Calculations on strontium zirconium trioxide (SrZrO3) in Pnma with PBE0, of the electrons alone, at long wavelengths yield a refraction index of 1.999 and a birefringence of 0.007.